## initially clean, siloxane-capped alpha-quartz SiO2(0001) after adsorption of 7.0 × 10¹⁴ HF molecules/cm², in-plane supercell area: 1.44 nm2
RPBE//r²SCAN+rVV10 results
remark: a rebuilt layer, which a real surface needn't reach
shift of the vacuum level from the unmodified surface, relative to the potential deep in the slab: -0.33 eV

## amorphous phase of InGaZnO4 (3 K/ps quench), O vacancy (charge +1; the missing O was bonded to 2 Ga and 2 Zn; nearest metals Ga at 1.8 Å, Zn at 2.0 Å, Zn at 2.3 Å, Ga at 2.4 Å and Ga at 3.6 Å)
r2SCAN results
remark: not checked against measurements; a learned potential made the glass; this form is never the stable one in HSE06
standard deviation of the full EPR spectrum due to In, Ga and H hyperfine splittings: 53.5 mT
RMS field spread σB of the whole In, Ga and H EPR hyperfine pattern about its center of gravity (largest single-nucleus contribution excluded): 6.5 mT
spin participation ratio (as a fraction of a cell of about 170 atoms): 0.050

## m-hafnia, lanthanum at the hafnium position next to an oxygen-site vacancy, charge +1, on the O site with 3 Hf at 2.04 to 2.14 Å, atom: Hf with 6 O at 2.02 to 2.15 Å, 2.3 Å from the defect
r²SCAN ΔSCF results
remark: such values missed their lab check, which had only other elements; the frozen core may make Hf's shifts 10 to 20% too large
ΔEB(Hf 4f) relative to the perfect crystal: 0.46 eV
Hf 4f BE shift due to initial-state effects, relative to the perfect lattice: 0.44 eV
final-state contribution to the Hf 4f core-level shift relative to the perfect crystal: 0.02 eV

## substitutional N at a site 4.4 Å below the Ru(10-11) surface, N shifts off the site during geometry optimization
rev-vdW-DF2 results
vertical offset of N above the highest atoms of the clean substrate: -4.15 Å
N displacement from the ideal lattice site: 1.74 Å
shortest N–Ru distance: 1.97 Å
net charge on nitrogen (Bader partitioning): -0.95 e
maximum displacement of the host atoms: 0.13 Å

## 4H-silicon carbide, vanadium at the silicon position next to a carbon interstitial, 4H polytype, charge -1, C3v symmetry, local vibrational mode: the only one, an asymmetric C-C-V stretch
RPBE at r²SCAN's lattice results
harmonic vibrational frequency: 1531 cm-1

## C in place of one Ti atom 0.2 Å below the TiN(100) surface, C shifts off the site during geometry optimization
rev-vdW-DF2 results
remark: a host atom moved far off its site
vertical offset of C above the highest atoms of the clean substrate: 0.01 Å
C displacement from the ideal lattice site: 2.04 Å
shortest C–N distance: 1.27 Å
net charge on carbon (Bader partitioning): -0.14 e
maximum displacement of the host atoms: 1.25 Å

## clean molybdenum (110) surface, reaction SiMe2(NMe2)2 → C6H17N2Si* + H* (by C-H scission; SiMe2(NMe2)2 = bis(dimethylamino)dimethylsilane), 1.12 nm² periodic slab model
optB88-vdW//r²SCAN+rVV10 results
remark: not checked against measurements
ΔE_rxn (separated reactants → adsorbed products, surface annealed): -2.37 eV

## gas-phase dissociative electron attachment e⁻ + MgH(OiPr) → MgH⁻ + OiPr
B2GP-PLYP-D3(BJ)//ωB97X-D3(BJ) results
remark: not checked against measurements
thermodynamic threshold (T = 0 K): 3.55 eV